Simulation summary

According to transition-state theory on rev-vdW-DF2//r2SCAN+rVV10 (no better than guessing on published processes), the initial uptake of MoO2Cl2 after the inhibitor 3-hexyne (100 Pa; a layer with a one-molecule gap in each cell wherever it stays) on bare Mo(110) versus amorphous HfO2 with 6.7 OH per nm² (precursor at 10 Pa) (remark: this method missed its lab check on sticking probabilities; first steps on ideal surfaces, not a film's selectivity; one patch of a glass that a learned potential made; this approach missed its lab check on selectivity; uptake on Mo(110) may be too high) has a base-10 logarithm of the uptake rate on Mo(110) relative to HfO2 at 250 °C of 0.0, a base-10 logarithm of the uptake rate on Mo(110) relative to HfO2 at 400 °C of 0.1 and a base-10 logarithm of the uptake rate on Mo(110) relative to HfO2 at 550 °C of 0.4.